First-principles data

Within r²SCAN, vacancy-mediated silicon diffusion in tantalum hemicarbide (space group P-3m1) (Ta-site substitutional–vacancy pair, vacancy also on the Ta site) is found to have a magnetic moment of Si in the lowest-energy state of 0.0 μB, a relaxation volume in the lowest-energy state of -2.7 Å³, a shortest Si-Ta distance in the lowest-energy state of 2.66 Å and a shortest Si-C distance in the lowest-energy state of 2.99 Å.
The point defect Si_C in vanadium aluminum carbide (space group P6_3/mmc) was studied in r²SCAN, where its μ(Si) equals 0.0 μB, its V_rel equals 13.3 Å³ and its nearest Si–V separation equals 2.20 Å.